Computed values

1. Al₂CuZr (P4/mmm): r2SCAN volume 16.2 Å³ per atom
2. NaCuNb2S4 (R-3m): r2SCAN volume 18.0 Å³ per atom
3. Th₂CN₄ (P3̄m1): r2SCAN volume 16.4 Å³ per atom
4. CsAg3Te2 (C2/m): r2SCAN+rVV10 volume 29.4 Å³ per atom
5. SnCsBr₃ (P4/mbm): r2SCAN+rVV10 volume 38.0 Å³ per atom
6. NiZnSb₂F₁₆ (P1̄): r2SCAN+rVV10 volume 13.2 Å³ per atom
7. Pt₂IrY₅Sb₂ (Cmcm): r2SCAN+rVV10 volume 24.8 Å³ per atom
8. CsCl-type ZnRh: r2SCAN volume 13.3 Å³ per atom
9. ZnTi (P4/mmm): r2SCAN volume 15.4 Å³ per atom
10. GeSi₂O₆ (C2): r2SCAN volume 12.9 Å³ per atom
11. LaPtP (I41md): r2SCAN volume 21.2 Å³ per atom
12. Ta₂Ce₃N₆ (I4/mmm): r2SCAN volume 14.6 Å³ per atom